First-principles data

compound & space group & system & method & result & experiment \\
\hline
NaFeO2 & I-42d & - & r2SCAN linear response, Monte Carlo & Néel temperature from linear-response theory 941 K & NaFeO2 (β, Pna21): Néel temperature 723 K (weak ferromagnetism sets in at same temperature) \\
C15 TaCo2 & Fd-3m & no spin & PBE & bulk modulus B 252 GPa & - \\
monoclinic Rb2Ac2SeS3 & Pm, no. 6 & - & G0W0 from r2SCAN, before the exciton & calculated G0W0 band gap without excitonic effects 4.31 eV & - \\
hexagonal La3Au3PbSn2 & P6_3mc, no. 186 & - & r2SCAN & calculated bandgap energy 0.00 eV & - \\